Calculated properties

HSE06 hybrid DFT predicts that MgGa2Se3Te (space group P1) (+0.75% uniaxial strain along [010]) has a calculated smallest direct gap of 2.569 eV. HSE06 hybrid DFT gives zinc silicon nitride (space group I$\bar{4}$2d) a calculated smallest direct gap of 4.764 eV and a hole mass (harmonic mean over directions) of 1.118 m_e. DD-r2SCANH gives Al$_3$As$_4$In (space group P$\bar{4}$3m) (uniaxially strained by +0.8% along [001]) a calculated smallest direct gap of 2.275 eV. r2SCAN meta-GGA gives OSSr$_2$ (space group R$\bar{3}$m) a calculated smallest direct gap of 3.277 eV. SCAN predicts that zinc-blende ZnSe (space group F-43m) (+1% uniaxial strain along [110], other dimensions held) has a calculated smallest direct gap of 1.786 eV. In the lab, unstrained ZnSe (F-43m) shows a band gap of 2.6 eV (300 K). r2SCAN meta-GGA gives CdKNaSe$_2$ (space group I$\bar{4}$m2) a calculated smallest direct gap of 1.551 eV. SCAN+rVV10 predicts that PS$_3$Tl (space group Immm) has a calculated smallest direct gap of 2.119 eV. HSEsol gives CaCu$_2$O$_4$Si (space group I$\bar{4}$2m) a calculated smallest direct gap of 2.318 eV, a hole mass (harmonic mean over directions) of 2.066 m_e, a shear modulus (Hill average) of 29.89 GPa, a Young's modulus (Hill average) of 82.17 GPa, an elastic constant C11 of 201.9 GPa and an elastic constant C12 of 127.5 GPa. DFT-LDA gives calcium peroxide (space group Immm) a calculated smallest direct gap of 2.474 eV. DFT (PBEsol) predicts that MgSe$_2$TeZn$_2$ (space group Imm2) has a calculated smallest direct gap of 1.122 eV. HSE06 hybrid DFT gives CdPb$_3$S$_2$Se$_2$ (space group Pmm2) (cell parameters taken from MgPb$_3$S$_2$Se$_2$) a calculated smallest direct gap of 0.566 eV. SCAN0 gives BiCsHIn (space group P3m1) (remark: doubtful) a calculated smallest direct gap of 1.061 eV.